DFT results

Compound & System & Theory & net rise of the MoF over the first 14.63 fs [angstrom] & net rise of the MoF over the first 29.58 fs [angstrom] & net rise of the MoF over the first 45.95 fs [angstrom] & net rise of the MoF over the first 62.73 fs [angstrom] & net rise of the MoF over the first 84.95 fs [angstrom] & net rise of the MoF over the first 111.1 fs [angstrom] \\
\hline
initially adsorbate-free Mo(110) slab with F added at an areal density of 1.2 nm⁻² & recoil ejection of MoF from the surface, single trajectory, E$_{recoil}$ = 9.008 eV, whole-group kick of MoF (shared ligands counted) outward along the surface normal, 10 Mo-Mo + 2 F-Mo anchoring bonds, Mo depth 1.48 Å below the highest atom, 0.84 nm² cell at 0 K & r2SCAN molecular dynamics & 0.55 & 1.06 & 1.55 & 2.00 & 2.52 & 3.03 \\